compound & space group & functional & result \\
\hline
ZrO(SO4) (zirconium oxysulfate) & P4/nmm, No. 129 & a symmetry test for piezoelectricity & magnitude of d33 along [001] 0.0 pC/N; largest squared coupling factor of the longitudinal thickness mode 0.0 %; largest d33 over all crystal orientations 0.0 pC/N; maximum longitudinal piezoelectric constant e33 0.00 C m⁻²; maximum e31,f 0.00 C m⁻²; maximum piezoelectric voltage constant g33 0 mV m/N \\
Rb3Nb3O6(BO3)2 & P31m & r2SCAN, for one domain at 0 K & magnitude of d33 along [001] 35.9 pC/N \\
NaBaPtH5 & Imm2 & PBEsol, for one domain at 0 K & magnitude of d33 along [001] 10.8 pC/N \\
Li2GeO3 (lithium metagermanate) & P61, No. 169 & r2SCAN, for one domain at 0 K & magnitude of d33 along [001] 16.7 pC/N \\
NaLi3I4 & Pca21 & r2SCAN+rVV10, for one domain at 0 K & magnitude of d33 along [001] 39.8 pC/N \\
α-boric oxide & P3121, No. 152 & r2SCAN, for one domain at 0 K & magnitude of d33 along [001] 0.0 pC/N \\
NaPO3NH3 & P63 & r2SCAN, for one domain at 0 K & magnitude of d33 along [001] 8.8 pC/N \\
NaSnF3 (sodium tin trifluoride) & P63mc, No. 186 & r2SCAN, for one domain at 0 K & magnitude of d33 along [001] 12.5 pC/N \\
LiAlI4 (lithium aluminum iodide) & Pmn21, No. 31 & r2SCAN+rVV10, for one domain at 0 K & magnitude of d33 along [001] 1.3 pC/N \\
MgSrH4 & Cmc21, No. 36 & r2SCAN, for one domain at 0 K & magnitude of d33 along [001] 19.3 pC/N \\
HgLi2GeO4 & I-42m, No. 121 & PBEsol, for one domain at 0 K & magnitude of d33 along [001] 0.0 pC/N \\
Li2HPO4 (lithium hydrogen phosphate) & Pmn21, No. 31 & r2SCAN, for one domain at 0 K & magnitude of d33 along [001] 23.6 pC/N \\
SrCO3 (strontium carbonate) & P63mc, No. 186 & r2SCAN, for one domain at 0 K & magnitude of d33 along [001] 8.0 pC/N \\
AgK3Cl4 & R3m, No. 160 & r2SCAN+rVV10, for one domain at 0 K & magnitude of d33 along [001] 4.8 pC/N \\
Ba3NaCl7 & P63, No. 173 & r2SCAN+rVV10, for one domain at 0 K & magnitude of d33 along [001] 8.2 pC/N \\
SrBa3Na4H12 & Pm, No. 6 & r2SCAN, for one domain at 0 K & magnitude of d33 along [001] 5.1 pC/N \\
BaNdO4B & P-6m2, No. 187 & r2SCAN, for one domain at 0 K & magnitude of d33 along [001] 0.0 pC/N \\
GaPO4 & I-4 & r2SCAN+rVV10, for one domain at 0 K & magnitude of d33 along [001] 0.0 pC/N \\
HgLi2Cl4 & I-42m, No. 121 & LDA, for one domain at 0 K & magnitude of d33 along [001] 0.0 pC/N \\
GeSi3O8 & C2, No. 5 & r2SCAN, for one domain at 0 K & magnitude of d33 along [001] 0.0 pC/N \\
wurtzite zinc(II) oxide & P63mc, No. 186 & r2SCAN+rVV10, for one domain at 0 K & magnitude of d33 along [001] 12.9 pC/N \\